Task: estimate the HSE06 result for In2SiO5 [P-1].
Answer: calculated width of the largest electronic gap close to EF 4.109 eV and calculated HOMO-LUMO gap 4.109 eV

Task: estimate the r2SCAN+D3(BJ) result for the Cl_F defect in K2TlGaF6 [R-3] (1 in 18).
Answer: calculated width of the largest electronic gap close to EF 5.208 eV and calculated HOMO-LUMO gap 5.208 eV